{"formula": "Rb2NbI5Br", "sg": "I4mm", "xc": "r2SCAN+rVV10", "hole mass (in the ab plane) [m_e]": 7.5}
{"formula": "Na3ZnH5", "sg": "I4/mcm", "xc": "r2SCAN", "hole mass (in the ab plane) [m_e]": 1.3, "hole mass (along c) [m_e]": 1.4}
{"formula": "hexagonal MgO", "sg": "P63mc", "xc": "r2SCAN", "hole mass (in the ab plane) [m_e]": 9.3, "hole mass (along c) [m_e]": 1.3}
{"formula": "triclinic Ba2Sr3Nb10O30", "sg": "P1", "xc": "r2SCAN", "hole mass (along a) [m_e]": 1.0}